compound & space group & case & method & remark & result \\
\hline
tetragonal HfMoN(1 0 1) & P4/nmm, tetragonal & 8.8 Å thick film & MS-B86bl & - & DOS within ~0.2 eV of E$_F$ 0.614 states/eV per atom \\
ZrAuIn & - & (10-10) film, about 12 Å thick (on the ordered crystal's own axes), with Ag for the outermost Au & LDA & - & DOS within ~0.2 eV of E$_F$ 0.837 states/eV per atom \\
hexagonal Ni$_3$GeSi(11-20) & P-6m2, hexagonal & 11.4 Å thick film & mBEEF & - & DOS within ~0.2 eV of E$_F$ 0.505 states/eV per atom \\
cubic PuGe$_3$(1 1 1) & Pm-3m, cubic & 4.8 Å thick film & PBEsol+D3(BJ) & not the ground state; doubtful & DOS within ~0.2 eV of E$_F$ 1.958 states/eV per atom \\
Pd2AuCuSn4 & - & (10-10) film, about 11 Å thick, with Sb for the outermost Sn & PBEsol & - & DOS within ~0.2 eV of E$_F$ 0.523 states/eV per atom \\
ε-Ti$_2$N(1 1 0) & P4$_2$/mnm, tetragonal & 6.9 Å thick film & r²SCAN & - & DOS within ~0.2 eV of E$_F$ 0.785 states/eV per atom \\
tetragonal TiPtNiZn(1 0 0) & I-4m2, tetragonal & 3.8 Å thick film & rMS-RPBEl & doubtful & DOS within ~0.2 eV of E$_F$ 0.418 states/eV per atom \\
Sr2PdIn2Sn4 & I4/mmm & - & HSE06 & - & DOS within ~0.2 eV of E$_F$ 0.468 states/eV per atom \\
Sc5Ag4Zn & P4/mmm & - & r²SCAN+D3(BJ)-ATM & - & DOS within ~0.2 eV of E$_F$ 0.704 states/eV per atom \\
monoclinic NiCu$_2$Sn$_4$(0 0 1) & C2/m, monoclinic & 5.1 Å thick film & LDA & doubtful & DOS within ~0.2 eV of E$_F$ 0.362 states/eV per atom \\
trigonal TiVN & P3m1, trigonal & - & EV93 & - & DOS within ~0.2 eV of E$_F$ 0.403 states/eV per atom; Fermi velocity averaged over the Fermi surface 2.285 10⁵ m/s \\
CrPdP & - & (10-10) film, about 11 Å thick, with Mn for the outermost Cr & r²SCAN & - & DOS within ~0.2 eV of E$_F$ 0.296 states/eV per atom; electron spin polarization in an energy window around E$_F$ 61.49 %; largest local spin magnetic moment μ$_{spin}$ 4.067 Bohr magnetons \\
HfZr2TiN4 & P3m1 & (11-20) surface, 6.2 Å film & MS1 & - & DOS within ~0.2 eV of E$_F$ 0.536 states/eV per atom \\
Ru5Ni & R32 & (10-10) surface, 5.3 Å film & BEEF-vdW & - & DOS within ~0.2 eV of E$_F$ 1.658 states/eV per atom \\
orthorhombic PbFe$_2$SnO$_6$(1 1 0) & Pmn2$_1$, orthorhombic & 8.9 Å thick film & PBEsol & not the ground state & DOS within ~0.2 eV of E$_F$ 0.448 states/eV per atom; electron spin polarization in an energy window around E$_F$ -66.51 %; largest local spin magnetic moment μ$_{spin}$ 3.425 Bohr magnetons \\
tetragonal Nb$_6$MoCr(1 0 0) & I4/mmm, tetragonal & 11.3 Å thick film & r²SCAN & doubtful: the cells may be in different spin or electronic states, so their differences needn't come from the stated change & DOS within ~0.2 eV of E$_F$ 1.078 states/eV per atom \\